First-principles data

Formula & Symmetry & System & Theory & Remark & Result & expt. \\
\hline
tetragonal BaGa$_{2}$Po$_{4}$ & No. 97 & - & HSE & - & calculated smallest direct gap 1.03 eV & - \\
half-Heusler HoNiSb & - & - & HSE & 4f levels left out & calculated smallest direct gap 1.55 eV & - \\
monoclinic Ba$_{3}$Bi$_{2}$ThO$_{9}$ & No. 9 & ISPIN = 1 & r²SCAN & - & calculated smallest direct gap 1.24 eV & - \\
rhombohedral MgAl$_{2}$As$_{2}$ & No. 166 & - & HSE & - & calculated smallest direct gap 2.04 eV & - \\
triclinic Al$_{4}$Te$_{3}$SBr$_{4}$ & No. 1 & - & HSE & - & calculated smallest direct gap 4.12 eV & - \\
hexagonal Li$_{8}$TiS$_{6}$ & No. 185 & - & HSE & - & calculated smallest direct gap 3.56 eV & - \\
B1 MnO & - & - & r²SCAN+U & - & calculated smallest direct gap 2.70 eV & - \\
cubic Sr$_{2}$AuBi & No. 225 & - & HSE & - & calculated smallest direct gap 0.67 eV & - \\
Cd3PI3 & Pm & - & r²SCAN+rVV10 & - & calculated smallest direct gap 1.83 eV & - \\
monoclinic LiSbS$_{2}$ & No. 15 & - & HSE & - & calculated smallest direct gap 1.00 eV & - \\
rhombohedral Mg$_{5}$SiSb$_{2}$ & No. 166 & - & HSE & - & calculated smallest direct gap 1.87 eV & - \\
orthorhombic Sr$_{5}$Pb$_{3}$TeBr$_{14}$ & No. 44 & - & HSE06+D3 & - & calculated smallest direct gap 3.09 eV; density ρ 5.56 g/cc; energy relative to competing phases 32 meV per atom & - \\
tetragonal BaHgPF & No. 129 & - & HSE & - & calculated smallest direct gap 0.34 eV & - \\
hexagonal CsSb$_{4}$O$_{6}$I & No. 191 & - & HSE & - & calculated smallest direct gap 3.62 eV & - \\
orthorhombic BeSnF$_{4}$ & No. 60 & - & HSE & - & calculated smallest direct gap 5.14 eV & - \\
trigonal SrMg$_{2}$N$_{2}$ & No. 164 & - & HSE & - & calculated smallest direct gap 2.91 eV & - \\
rhombohedral ZnAl$_{2}$S$_{4}$ & No. 166 & - & r²SCAN+rVV10 & - & calculated smallest direct gap 2.06 eV & - \\
monoclinic K$_{4}$HfTe$_{3}$Cl$_{2}$ & No. 12 & - & r²SCAN+rVV10 & - & calculated smallest direct gap 1.67 eV & - \\
(HF)4(ClF) & Cm & - & HSE & - & calculated smallest direct gap 5.52 eV & - \\
Ra2SrI6 & P-62m & - & HSE & - & calculated smallest direct gap 3.75 eV & - \\
tetragonal CaHI & No. 129 & - & HSE06+D3 & - & calculated smallest direct gap 4.26 eV; density ρ 4.21 g/cc; energy relative to competing phases -43 meV per atom & density = 3.76 g/cm³ (PbFCl type) \\
MnSbO4 & I41md & - & HSE & - & calculated smallest direct gap 0.94 eV & - \\
rhombohedral LiZnO & No. 166 & - & HSE & - & calculated smallest direct gap 2.05 eV & - \\
tetragonal Rb$_{2}$GaBrF$_{4}$ & No. 123 & - & HSE & - & calculated smallest direct gap 4.08 eV & - \\